First-principles data

1. monoclinic KLuW2O8, neutral Lu vacancy, supercell size: 48 atoms: DFT-HSE06 (remark: doubtful) computed largest eigenvalue gap in the neighborhood of the Fermi level 2.348 eV
2. 1T-TiS2, substitutional I on the S site, 1-in-18 replacement: HSE06+D3(BJ) computed largest eigenvalue gap in the neighborhood of the Fermi level 0.777 eV, computed electronic gap between occupied and empty levels 0.000 eV [lab value: undoped TiS2 (C6 (CdI2 type), P-3m1): optical gap 0.7 eV (298 K, near-stoichiometric, slightly Ti-rich)]
3. Na2BaSiSe4 (I-42m, No. 121): evGW@r2SCAN computed largest eigenvalue gap in the neighborhood of the Fermi level 3.969 eV, computed electronic gap between occupied and empty levels 3.969 eV
4. CaZn2TeO6 (R3, No. 146), substitutional F on the O site (site 1 of 2), 1-in-24 replacement: HISS (remark: doubtful) computed largest eigenvalue gap in the neighborhood of the Fermi level 1.968 eV
5. Bi4Sb2SeTe8 (P3m1, No. 156), neutral Sb interstitial, supercell size: 45 atoms: DFT-r2SCAN computed largest eigenvalue gap in the neighborhood of the Fermi level 0.385 eV, computed electronic gap between occupied and empty levels 0.000 eV
6. chalcopyrite ZnSiAs2, substitutional Ti on the Si site, 12.5% Ti-doped: DFT-HSE06 computed largest eigenvalue gap in the neighborhood of the Fermi level 1.631 eV, computed electronic gap between occupied and empty levels 1.631 eV [lab value: undoped ZnSiAs2 (chalcopyrite, I-42d): band gap 1.7 eV (300 K, direct)]
7. ordered Cd0.8Hg0.2S0.6Te0.4 (Cm, No. 8), substitutional P on the Te site (site 1 of 2), 1-in-6 replacement: DFT-HSE06 computed largest eigenvalue gap in the neighborhood of the Fermi level 0.292 eV, computed electronic gap between occupied and empty levels 0.000 eV
8. ordered Mg0.5Hg0.5S (I-42d, No. 122), neutral S interstitial, supercell size: 40 atoms: DD-r2SCANH computed largest eigenvalue gap in the neighborhood of the Fermi level 2.415 eV, computed electronic gap between occupied and empty levels 2.415 eV
9. SiGe (P3m1), neutral Ge-on-Si antisite, 36-atom cell: HSE06@PBE computed largest eigenvalue gap in the neighborhood of the Fermi level 0.864 eV, computed electronic gap between occupied and empty levels 0.864 eV [lab value: Si0.5Ge0.5 (alloy, amorphous): optical gap 1.45 eV (film, hydrogenated a-Si,Ge:H, about 50 at.% Ge, glow discharge, Tauc plot)]
10. CsInF3 (R-3), Br substituting for F, 1 in 18: DSH computed largest eigenvalue gap in the neighborhood of the Fermi level 5.474 eV, computed electronic gap between occupied and empty levels 5.474 eV
11. Ba4IrO6 (R-3c, No. 167), substitutional Cs on the Ba site (8-fold site), 1-in-16 replacement: revPBE0 computed largest eigenvalue gap in the neighborhood of the Fermi level 1.219 eV, computed electronic gap between occupied and empty levels 0.604 eV, net spin magnetisation per cell 5 μB, largest atomic spin magnetic moment 0.804 μB
12. La2FeAlO6 (I4/m, No. 87): WC (remark: not the ground state; doubtful) computed largest eigenvalue gap in the neighborhood of the Fermi level 0.491 eV